Relaxed structures from a DFT study of interstitial O near the interface of amorphous Al2O3 on amorphous InGa3Zn2O8

They can include metastable forms and reference structures, such as a clean host or a free molecule. Learned potentials proposed many of the starting structures, and made any amorphous part.

A periodic cell (Al52Ga30In10O159Zn20, charge -2), relaxed in HSE06:
271
Lattice="11 0 0 0 11 0 0 0 25.3497" pbc="T T T"
Ga 8.377 3.949 0.214
O 7.885 9.354 0.214
O 0.281 9.897 0.27
In 2.516 3.896 0.417
Zn 7.609 0.305 0.706
Zn 3.585 0.681 0.671
O 5.611 7.19 0.693
Ga 5.537 5.232 0.924
Ga 9.594 9.065 0.938
Ga 3.438 7.339 0.962
O 3.684 5.47 1.095
O 8.974 5.496 1.112
O 5.784 3.169 1.182
O 1.518 7.72 1.163
In 0.005 6.182 1.259
O 9.002 2.845 1.552
O 2.972 2.296 1.665
Zn 10.947 2.846 1.682
O 3.289 10.111 1.72
O 0.348 0.96 1.757
Zn 1.437 9.731 1.894
O 9.013 10.535 2.128
O 6.315 0.317 2.158
O 0.786 4.452 2.321
O 9.906 7.788 2.338
Ga 6.088 2.063 2.584
O 6.013 5.505 2.74
O 3.95 7.819 2.713
Zn 8.322 6.391 2.754
O 7.276 8.003 3.03
Ga 10.297 0.353 3.199
Zn 8.759 3.599 3.282
Ga 5.641 7.29 3.253
Ga 2.866 1.985 3.449
Ga 3.866 9.85 3.43
In 7.33 10.003 3.486
O 0.419 9.827 3.617
O 4.697 2.482 3.829
O 1.001 6.707 3.822
O 7.348 2.383 3.876
Zn 4.84 4.518 3.871
Ga 10.766 8.057 3.969
O 2.877 0.32 4.119
Ga 1.328 4.795 4.06
O 8.72 5.202 4.245
O 10.046 1.883 4.267
Zn 2.853 7.112 4.269
O 5.45 9.727 4.336
O 1.828 2.947 4.556
O 3.171 5.196 4.591
O 8.778 10.647 4.888
O 3.009 8.887 4.986
O 5.188 7.202 5.073
Ga 8.349 1.476 5.2
Zn 1.659 10.295 5.18
Ga 5.51 2.364 5.55
O 5.952 4.173 5.558
O 10.121 7.999 5.645
O 0.617 4.713 5.803
Ga 4.674 8.828 5.93
O 6.668 1.018 5.975
Zn 10.664 3.002 5.962
In 7.842 4.939 6.156
Zn 4.885 5.818 6.309
O 8.741 2.823 6.469
In 2.495 3.798 6.499
O 4.091 2.378 6.724
Zn 10.882 6.356 6.67
In 9.254 9.55 6.748
O 0.721 10.253 6.803
O 4.604 10.409 6.955
O 7.21 9.159 7.165
O 9.312 5.582 7.331
Ga 6.378 10.776 7.389
O 0.998 2.517 7.456
O 6.399 5.992 7.52
O 1.479 7.097 7.505
O 3.732 5.035 7.63
O 4.355 8.026 7.701
Zn 1.51 0.645 7.853
O 8.99 0.303 7.993
Ga 0.935 8.742 7.985
Ga 4.535 1.874 8.451
In 8.08 2.218 8.515
O 10.177 8.813 8.548
O 6.219 1.177 8.59
Zn 3.09 6.689 8.573
In 6.348 7.784 8.699
Ga 3.965 9.751 8.651
Ga 5.531 4.799 8.848
O 3.232 0.687 8.862
O 7.197 4.021 9
O 2.194 9.411 9.103
Zn 8.888 5.246 9.158
Ga 0.452 2.818 9.265
O 9.71 3.259 9.473
O 5.633 9.669 9.519
O 4.547 3.293 9.606
Ga 9.708 0.009 9.695
O 0.404 0.917 9.662
O 1.73 4.034 9.803
O 4.907 6.272 9.803
O 7.957 7.074 9.807
O 10.518 6.279 9.92
Ga 9.633 7.865 10.214
Zn 2.166 0.109 10.469
O 8.309 1.064 10.496
Ga 3.161 3.349 10.804
O 2.535 6.951 10.948
O 9.821 9.662 10.913
Zn 6.487 10.862 10.938
In 0.896 5.515 11.15
O 2.419 1.837 11.506
O 3.283 9.907 11.453
In 9.165 2.653 11.593
Ga 4.328 6.375 11.594
Zn 7.765 6.337 11.734
O 10.996 3.636 11.889
O 5.396 1.155 12.021
O 3.6 4.659 12.034
O 8.21 4.463 12.115
Ga 2.447 8.46 12.124
O 9.284 7.5 12.174
O 7.162 9.433 12.19
O 6 6.846 12.302
Ga 8.965 9.269 12.53
Ga 1.15 1.576 12.843
Zn 3.989 0.011 12.891
O 10.331 1.256 12.859
O 0.726 5.647 13.247
O 3.881 7.749 13.164
O 1.033 8.477 13.22
Ga 5.855 8.475 13.259
Ga 6.152 2.004 13.403
O 2.081 0.161 13.566
O 8.004 2.164 13.613
Al 0.044 4.087 13.599
O 6.013 3.801 13.698
Zn 4.135 4.248 13.796
Al 7.846 4.152 13.805
O 5.497 10.204 13.97
O 1.253 2.908 14.092
O 9.451 10.062 14.145
Al 0.727 7.093 14.188
Ga 9.349 1.024 14.499
O 9.563 4.085 14.563
O 7.517 5.666 14.771
Al 3.689 7.524 15.002
O 4.206 5.746 15.088
O 10.264 7.288 15.133
O 5.765 7.702 15.102
Al 1.886 10.463 15.148
O 5.441 1.577 15.154
O 2.045 6.74 15.286
O 3.193 9.278 15.277
Al 6.17 10.977 15.389
O 3.249 3.478 15.521
Al 9.883 9.018 15.503
Al 5.904 5.872 15.597
Al 8.756 6.535 15.746
O 7.885 0.378 15.817
O 10.467 1.909 15.866
Al 1.388 2.51 15.854
Al 2.503 5.121 15.911
O 0.451 9.749 16.037
O 2.193 0.943 16.091
O 8.316 8.298 16.055
Al 4.744 2.828 16.238
O 0.806 4.267 16.197
Al 9.867 3.608 16.367
O 5.821 4.22 16.527
O 5.643 9.861 16.629
Al 6.63 8.316 16.684
O 8.127 2.892 16.897
O 9.034 5.21 16.919
Al 3.982 9.372 16.86
O 4.036 7.642 17.037
O 6.789 6.464 17.129
Al 7.377 4.437 17.341
Al 8 1.219 17.399
O 4.304 1.99 17.69
O 2.655 5.302 17.652
O 2.807 10.206 17.739
O 1.55 2.538 17.842
Al 1.014 9.633 17.805
Al 2.662 1.031 17.95
O 10.311 3.478 18.238
Al 1.188 4.351 18.239
Al 2.866 6.974 18.166
O 1.419 7.953 18.186
O 6.575 0.676 18.312
O 6.92 8.599 18.434
O 10.3 9.133 18.403
O 9.367 0.834 18.473
O 0.879 0.238 18.648
Al 10.934 1.832 18.595
O 0.161 5.751 18.627
Al 7.308 6.894 18.89
Al 9.514 5.072 18.982
Al 10.792 7.464 19.01
O 7.561 4.789 19.063
O 9.035 6.866 19.117
Al 5.167 1.586 19.215
Al 6.433 10.118 19.354
Al 9.501 10.312 19.423
O 4.788 9.381 19.649
O 3.441 0.944 19.692
O 3.501 6.838 19.79
O 6.016 6.471 20.042
O 6.008 2.944 20.125
O 1.923 4.274 20.053
O 7.985 10.101 20.246
O 0.498 1.926 20.308
Al 1.01 0.176 20.521
Al 6.212 4.733 20.492
O 5.782 0.501 20.609
Al 4.966 7.85 20.627
O 2.121 9.751 20.616
O 9.839 4.704 20.704
O 0.255 7.486 20.722
Al 3.8 10.464 20.675
Al 2.989 5.504 20.8
O 10.433 10.439 20.879
Al 1.385 3.066 21.234
O 4.428 4.626 21.373
Al 6.628 1.85 21.459
Al 0.125 5.814 21.556
Al 1.786 8.152 21.552
O 6.303 8.569 21.632
O 1.887 6.259 21.947
O 3.658 8.239 21.879
Al 7.662 9.561 21.899
O 8.302 2.355 21.97
O 7.242 4.902 22.015
O 2.76 2.469 22.25
Al 8.92 4.223 22.151
O 1.088 0.412 22.316
O 0.513 4.012 22.405
O 3.985 10.941 22.474
Al 10.684 10.197 22.642
Al 4.203 3.417 22.651
O 9.153 9.054 22.734
O 7.17 0.094 22.849
O 5.69 2.476 22.833
O 9.855 6.033 22.79
Al 2.565 0.847 23.05
O 0.876 8.836 23.051
Al 8.494 1.356 23.45
Al 6.634 5.786 23.433
O 5.063 6.404 23.417
Al 4.294 7.935 23.466
Al 5.447 10.816 23.509
Al 9.32 7.477 23.56
O 9.996 0.483 23.898
O 9.312 3.76 23.925
O 7.643 7.117 24.031
Al 0.078 3.969 24.07
O 5.458 9.161 24.146
O 4.099 3.501 24.412
O 2.962 8.038 24.617
O 2.146 0.569 24.702
Al 5.752 2.588 24.757
O 6.697 4.596 24.816
Al 1.125 8.397 24.784
O 5.136 0.877 24.872
O 7.56 1.897 24.853
O 0.965 5.149 25.011
O 10.34 7.706 24.995
O 0.55 2.592 25.071
Al 6.655 8.207 25.059
Al 0.437 0.754 25.236

A periodic cell (Al52Ga30In10O159Zn20, charge -2), relaxed in HSE06:
271
Lattice="11 0 0 0 11 0 0 0 25.3497" pbc="T T T"
Ga 8.371 3.938 0.23
O 7.876 9.352 0.223
O 0.278 9.9 0.267
In 2.517 3.897 0.416
Zn 7.582 0.303 0.696
Zn 3.585 0.689 0.672
O 5.633 7.187 0.736
Ga 5.537 5.226 0.939
Ga 9.59 9.064 0.932
Ga 3.424 7.336 0.968
O 3.684 5.472 1.098
O 8.969 5.483 1.145
O 5.786 3.166 1.194
O 1.509 7.72 1.167
In 10.996 6.179 1.257
O 8.978 2.845 1.593
O 0.341 0.973 1.746
O 2.98 2.306 1.675
Zn 10.928 2.86 1.68
O 3.293 10.105 1.705
Zn 1.44 9.734 1.881
O 9.006 10.532 2.129
O 6.308 0.331 2.165
O 0.776 4.454 2.339
O 9.903 7.786 2.333
Ga 6.075 2.072 2.607
O 3.943 7.817 2.719
O 6.011 5.488 2.76
Zn 8.331 6.377 2.796
O 7.283 7.987 3.066
Ga 10.293 0.363 3.174
Ga 5.639 7.28 3.239
Zn 8.732 3.6 3.321
Ga 3.868 9.846 3.416
Ga 2.875 2.011 3.462
In 7.322 9.995 3.465
O 0.414 9.838 3.599
O 1.002 6.71 3.845
O 7.316 2.374 3.934
O 4.7 2.502 3.867
Zn 4.851 4.541 3.935
Ga 10.774 8.067 3.952
O 2.895 0.332 4.092
Ga 1.317 4.797 4.079
O 10.031 1.859 4.279
O 8.711 5.194 4.306
Zn 2.858 7.11 4.291
O 5.449 9.735 4.331
O 1.814 2.938 4.582
O 3.155 5.188 4.627
O 8.726 10.65 4.898
O 3 8.901 4.979
O 5.168 7.197 5.07
Zn 1.667 10.336 5.141
Ga 8.337 1.474 5.24
Ga 5.535 2.382 5.586
O 5.96 4.197 5.615
O 10.097 7.999 5.615
O 0.586 4.696 5.816
Zn 10.712 2.933 5.931
Ga 4.673 8.833 5.92
O 6.692 1.066 6.124
In 7.85 4.946 6.239
Zn 4.866 5.867 6.37
O 8.784 2.825 6.499
In 2.495 3.805 6.53
Zn 10.834 6.342 6.622
In 9.183 9.545 6.695
O 0.706 10.276 6.742
O 4.11 2.393 6.761
O 4.588 10.419 6.934
O 7.174 9.13 7.192
O 9.267 5.696 7.444
O 1.007 2.486 7.464
O 1.438 7.055 7.484
Ga 6.343 10.741 7.489
O 6.384 6.013 7.578
O 3.714 5.048 7.673
O 4.288 8.009 7.686
Ga 0.964 8.742 7.838
Zn 1.5 0.605 7.882
O 8.974 0.236 8.05
O 10.193 8.765 8.4
Ga 4.54 1.875 8.483
In 8.097 2.185 8.515
Ga 3.905 9.742 8.598
O 6.213 1.142 8.725
Zn 3.015 6.678 8.659
In 6.267 7.777 8.768
O 3.232 0.69 8.876
Ga 5.507 4.799 8.881
O 7.184 3.996 8.973
O 2.128 9.455 9.029
Zn 8.866 5.173 9.247
Ga 0.448 2.786 9.268
O 5.572 9.689 9.441
O 9.715 3.268 9.468
O 4.544 3.291 9.639
O 0.389 0.884 9.678
O 1.706 4.03 9.782
Ga 9.71 10.985 9.764
O 4.91 6.272 9.85
O 7.906 7.164 9.932
Ga 9.597 7.891 9.892
O 10.31 6.274 10.242
Zn 2.212 0.122 10.504
O 8.374 1.099 10.503
O 2.439 6.939 10.736
Zn 6.421 0.003 10.804
Ga 3.134 3.353 10.808
O 9.869 9.479 10.892
In 0.917 5.488 11.177
O 3.236 9.818 11.444
O 2.356 1.848 11.478
In 9.176 2.68 11.621
Ga 4.258 6.431 11.634
Zn 7.713 6.363 11.814
O 10.979 3.669 11.9
O 7.277 9.703 11.925
O 5.292 1.11 12.038
O 3.522 4.683 12.021
Ga 2.289 8.396 12.026
O 8.181 4.501 12.123
O 5.917 6.976 12.263
Ga 8.97 9.379 12.545
O 10.341 1.262 12.85
Ga 1.174 1.522 12.87
Zn 4.088 10.753 12.931
O 0.799 8.377 13.03
O 3.538 7.492 13.084
O 8.323 7.745 13.178
O 0.75 5.631 13.282
Ga 6.469 8.463 13.252
Ga 6.115 1.949 13.388
O 2.1 0.09 13.551
O 7.983 2.162 13.595
Al 0.058 4.075 13.622
O 5.965 3.749 13.652
Al 7.801 4.113 13.808
Zn 4.1 4.237 13.772
O 5.754 10.104 13.949
O 1.266 2.884 14.079
Al 0.762 7.095 14.198
O 9.5 10.138 14.169
Ga 9.37 1.055 14.52
O 9.551 4.084 14.544
O 7.458 5.574 14.817
Al 3.728 7.51 14.886
O 5.429 1.517 15.143
O 4.181 5.72 15.076
O 5.747 7.661 15.086
O 10.314 7.289 15.158
O 3.263 9.29 15.184
Al 1.925 10.475 15.171
O 2.059 6.797 15.324
Al 6.242 10.954 15.4
O 3.235 3.474 15.529
Al 9.882 9.009 15.485
Al 5.861 5.86 15.629
Al 8.761 6.539 15.617
O 7.924 0.408 15.842
O 10.478 1.94 15.872
Al 1.417 2.542 15.853
Al 2.51 5.153 15.909
O 0.483 9.729 16.014
O 2.205 0.966 16.074
O 8.311 8.28 16.052
Al 4.739 2.801 16.219
O 0.809 4.292 16.164
Al 9.867 3.644 16.363
O 5.8 4.194 16.531
O 5.664 9.852 16.625
Al 6.618 8.28 16.677
Al 4.004 9.353 16.803
O 8.135 2.925 16.896
O 9.037 5.254 16.884
O 4.06 7.645 17.046
O 6.741 6.441 17.159
Al 7.377 4.483 17.308
Al 8.016 1.256 17.414
O 4.308 1.972 17.679
O 2.654 5.313 17.654
O 2.815 10.199 17.662
O 1.561 2.553 17.83
Al 1.02 9.629 17.787
Al 2.669 1.028 17.935
O 10.325 3.498 18.229
Al 1.194 4.366 18.243
Al 2.879 6.989 18.161
O 1.427 7.963 18.203
O 6.589 0.687 18.313
O 6.925 8.595 18.427
O 10.304 9.147 18.39
O 9.382 0.853 18.483
O 0.906 0.243 18.627
Al 10.95 1.845 18.578
O 0.165 5.762 18.637
Al 7.313 6.893 18.889
Al 9.514 5.086 18.975
Al 10.792 7.476 19.006
O 7.571 4.796 19.051
O 9.039 6.877 19.134
Al 5.172 1.589 19.206
Al 6.44 10.117 19.331
Al 9.501 10.318 19.417
O 3.444 0.936 19.679
O 4.801 9.385 19.66
O 3.509 6.842 19.791
O 6.006 2.953 20.123
O 1.929 4.276 20.054
O 6.029 6.477 20.056
O 7.984 10.1 20.243
O 0.512 1.926 20.294
Al 1.023 0.177 20.507
Al 6.225 4.739 20.485
O 5.782 0.511 20.61
Al 4.972 7.852 20.63
O 2.138 9.756 20.616
O 9.839 4.707 20.701
O 0.254 7.5 20.722
Al 3.817 10.474 20.676
Al 2.993 5.508 20.797
O 10.443 10.441 20.866
Al 1.386 3.068 21.232
O 4.433 4.637 21.384
Al 6.625 1.862 21.456
Al 0.123 5.823 21.54
Al 1.791 8.153 21.546
O 6.298 8.566 21.66
O 1.883 6.257 21.94
O 3.659 8.228 21.886
Al 7.66 9.561 21.895
O 8.302 2.356 21.975
O 7.245 4.901 22.02
O 2.764 2.471 22.248
Al 8.928 4.228 22.154
O 1.092 0.415 22.308
O 0.505 4.003 22.404
O 3.99 10.942 22.48
Al 10.69 10.199 22.63
Al 4.205 3.422 22.653
O 9.156 9.057 22.73
O 5.693 2.481 22.838
O 9.862 6.034 22.787
O 7.172 0.087 22.86
Al 2.567 0.85 23.046
O 0.88 8.84 23.05
Al 8.491 1.35 23.448
Al 6.638 5.78 23.44
O 5.068 6.404 23.461
Al 4.294 7.933 23.472
Al 5.45 10.808 23.517
Al 9.32 7.479 23.552
O 9.999 0.486 23.892
O 9.308 3.777 23.939
O 7.649 7.111 24.039
Al 0.074 3.979 24.069
O 5.45 9.157 24.167
O 4.098 3.496 24.417
O 2.958 8.033 24.623
O 2.145 0.585 24.701
Al 5.755 2.591 24.76
O 6.695 4.589 24.827
Al 1.121 8.396 24.781
O 5.147 0.875 24.881
O 7.568 1.902 24.858
O 0.966 5.152 25.016
O 10.337 7.706 24.992
O 0.54 2.603 25.077
Al 6.652 8.195 25.065
Al 0.432 0.761 25.226

A periodic cell (Al52Ga30In10O159Zn20, charge +2, net moment 2 μB), relaxed in HSE06:
271
Lattice="11 0 0 0 11 0 0 0 25.3497" pbc="T T T"
O 7.87 9.344 0.233
Ga 8.363 3.891 0.257
O 0.334 9.899 0.302
In 2.581 3.866 0.384
Zn 7.368 0.249 0.523
Zn 3.662 0.642 0.695
O 5.612 7.166 0.654
Ga 5.576 5.22 0.939
Ga 9.613 9.086 0.932
Ga 3.487 7.306 1.013
O 3.721 5.428 1.139
O 8.986 5.461 1.07
O 5.87 3.164 1.192
In 0.013 6.178 1.217
O 1.558 7.698 1.205
O 9.06 2.808 1.577
O 3.051 2.286 1.671
Zn 0.002 2.89 1.656
O 0.434 1.007 1.76
O 3.352 10.087 1.776
Zn 1.508 9.653 1.908
O 6.311 0.324 2.156
O 9.057 10.488 2.165
O 0.781 4.501 2.346
O 9.913 7.757 2.313
Ga 6.077 2.058 2.609
Zn 8.34 6.354 2.708
O 6.025 5.491 2.777
O 3.995 7.772 2.79
Ga 10.36 0.361 3.114
O 7.299 7.952 3.07
Zn 8.759 3.52 3.289
Ga 2.849 1.99 3.445
Ga 5.673 7.257 3.37
In 7.352 9.972 3.39
Ga 3.924 9.874 3.491
O 0.436 9.815 3.603
Zn 4.78 4.521 3.834
O 4.684 2.505 3.861
O 1.003 6.745 3.95
Ga 10.734 8.072 3.941
O 7.29 2.367 3.972
Ga 1.302 4.843 4.073
O 2.913 0.344 4.158
O 8.769 5.151 4.212
O 9.998 1.778 4.287
Zn 2.844 7.165 4.329
O 5.514 9.757 4.383
O 1.791 2.967 4.548
O 3.172 5.222 4.707
O 8.571 10.611 4.991
O 3.091 8.915 5.066
Zn 1.674 10.278 5.132
O 5.303 7.209 5.218
Ga 8.297 1.436 5.252
Ga 5.492 2.414 5.575
O 5.92 4.234 5.59
O 10.018 7.983 5.6
Zn 10.723 2.884 5.8
O 0.536 4.685 5.804
Ga 4.802 8.879 5.995
In 7.854 4.882 6.056
O 6.677 1.208 6.289
Zn 4.765 5.778 6.309
O 8.784 2.831 6.484
In 2.415 3.836 6.514
Zn 10.741 6.319 6.541
O 4.039 2.465 6.74
In 8.968 9.418 6.667
O 0.598 10.287 6.68
O 4.613 10.469 7.027
O 6.957 9.054 7.2
O 0.908 2.488 7.434
O 9.111 5.751 7.357
O 1.265 7.063 7.502
Ga 6.385 10.795 7.586
Zn 1.438 0.632 7.714
O 3.605 5.109 7.716
O 6.277 5.92 7.682
O 4.242 8.034 7.786
Ga 0.804 8.769 7.77
O 8.55 0.146 8.104
Ga 4.371 1.877 8.439
In 7.93 2.237 8.404
O 10.041 8.867 8.441
Ga 3.832 9.79 8.628
Zn 2.83 6.784 8.678
O 3.061 0.699 8.844
O 6.06 1.238 8.818
O 6.961 4.148 8.854
Ga 5.158 4.808 8.927
In 6.099 7.807 8.853
O 2.029 9.42 8.939
Zn 8.796 5.16 9.128
Ga 0.247 2.735 9.191
O 9.505 3.233 9.456
O 0.118 0.847 9.611
O 5.487 9.759 9.593
O 4.352 3.259 9.661
O 1.515 3.917 9.822
Ga 9.449 10.932 9.771
O 4.767 6.309 9.94
O 7.748 7.228 9.928
Ga 9.449 7.903 9.889
Zn 1.813 0.009 10.308
O 10.078 6.24 10.266
O 8.144 1.028 10.59
Zn 6.199 0.292 10.686
O 2.183 6.874 10.695
Ga 2.952 3.281 10.855
O 9.663 9.456 10.96
In 0.708 5.404 11.153
O 2.918 9.836 11.335
O 2.309 1.683 11.496
Zn 7.742 6.161 11.616
In 9.075 2.565 11.707
Ga 4.226 6.315 11.723
Ga 2.167 8.317 11.908
O 10.876 3.578 11.982
O 8.076 4.369 12.138
O 3.45 4.6 12.052
O 5.226 1.081 12.185
O 5.958 6.617 12.367
Zn 3.579 0.189 12.54
O 10.239 1.084 12.824
Ga 9.764 9.042 12.799
Ga 1.016 1.482 12.854
O 8.445 7.717 12.911
O 0.555 8.312 12.923
O 3.464 7.503 12.992
O 6.373 9.698 12.952
O 0.66 5.635 13.244
Ga 6.69 7.838 13.5
O 1.914 0.029 13.571
Ga 6.169 1.73 13.618
O 8.012 2.098 13.698
Al 0.061 4.064 13.719
O 5.967 3.583 13.802
Zn 4.147 4.152 13.774
Al 7.756 4.075 13.866
O 6.629 10.516 13.929
O 1.284 2.825 14.024
Al 0.675 7.055 14.211
O 9.592 10.03 14.337
Ga 9.385 0.98 14.596
O 9.503 4.128 14.554
O 7.429 5.65 14.807
Al 3.675 7.519 14.834
O 4.182 5.746 15.012
O 5.774 7.682 15.104
O 3.341 9.303 15.129
O 10.287 7.333 15.209
Al 1.994 10.493 15.227
O 2.033 6.819 15.251
O 5.46 1.463 15.356
O 3.236 3.492 15.515
Al 5.817 5.847 15.704
Al 8.767 6.531 15.701
Al 1.432 2.543 15.818
Al 9.921 9.036 15.801
O 10.52 1.963 15.864
O 0.774 4.32 15.933
Al 2.474 5.159 15.855
O 8.156 0.431 16.049
O 2.27 1.004 16.067
O 8.3 8.258 16.112
O 0.593 9.709 16.067
Al 6.397 0.344 16.33
Al 4.715 2.847 16.277
Al 9.926 3.707 16.341
O 5.799 4.22 16.584
O 5.703 9.803 16.625
O 8.224 3.042 16.832
Al 6.654 8.275 16.786
Al 4.039 9.322 16.779
O 9.078 5.303 16.934
O 4.05 7.606 16.995
O 6.741 6.434 17.193
Al 7.395 4.52 17.339
Al 8.275 1.462 17.507
O 2.618 5.313 17.596
O 2.87 10.215 17.611
O 4.269 2.034 17.735
O 1.586 2.607 17.796
Al 1.11 9.643 17.819
Al 2.701 1.051 17.945
O 6.617 1.027 17.978
O 10.39 3.534 18.217
Al 2.888 6.968 18.16
O 1.464 7.981 18.26
O 10.303 9.167 18.284
Al 1.256 4.375 18.358
O 6.921 8.523 18.532
O 0.972 0.261 18.623
O 9.489 0.941 18.614
Al 0.046 1.89 18.61
O 0.22 5.783 18.649
Al 9.565 5.106 18.97
Al 7.333 6.817 18.978
Al 10.817 7.487 19.034
O 7.604 4.795 19.076
O 9.071 6.886 19.148
Al 5.235 1.583 19.187
Al 9.576 10.337 19.418
O 4.686 9.251 19.626
O 3.462 0.906 19.685
O 3.526 6.748 19.775
Al 6.421 9.727 19.774
O 1.981 4.244 20.075
O 6.036 6.404 20.129
O 6.089 2.858 20.187
O 0.58 1.927 20.308
O 8.094 10.134 20.255
O 5.876 0.399 20.418
Al 1.078 0.178 20.517
Al 6.24 4.647 20.539
Al 4.897 7.736 20.618
O 2.13 9.715 20.606
Al 3.791 10.416 20.629
O 9.892 4.726 20.688
Al 3.028 5.463 20.843
O 0.242 7.497 20.762
O 10.523 10.401 20.865
Al 1.448 3.04 21.27
O 4.467 4.572 21.387
O 6.389 8.706 21.357
Al 6.736 1.672 21.509
Al 0.147 5.809 21.566
Al 1.79 8.143 21.572
O 8.399 2.357 21.949
O 1.901 6.244 21.945
O 3.673 8.19 21.896
Al 7.777 9.62 21.932
O 7.298 4.862 22.032
Al 8.971 4.204 22.104
O 1.145 0.415 22.31
O 2.81 2.449 22.275
O 0.539 3.989 22.398
O 4.033 10.929 22.42
Al 4.278 3.352 22.645
O 7.108 0.106 22.727
Al 10.751 10.218 22.651
O 5.741 2.391 22.831
O 9.22 9.067 22.781
O 9.892 5.95 22.856
Al 2.624 0.821 23.045
O 0.927 8.843 23.078
O 5.125 6.406 23.339
Al 6.682 5.761 23.426
Al 4.291 7.891 23.492
Al 5.476 10.797 23.462
Al 8.828 1.744 23.566
Al 9.372 7.454 23.564
O 10.113 0.553 23.929
O 9.38 3.576 23.928
O 7.678 7.123 23.987
O 5.514 9.119 24.049
Al 0.147 3.98 24.068
O 4.176 3.459 24.412
O 2.241 0.544 24.707
Al 5.811 2.565 24.74
O 2.998 8.015 24.666
O 7.614 1.936 24.847
O 6.737 4.591 24.814
Al 1.17 8.396 24.808
O 5.264 0.801 24.91
O 1.019 5.159 25.008
O 10.376 7.712 25.004
Al 6.671 8.178 25.028
O 0.667 2.612 25.077
Al 0.535 0.754 25.251
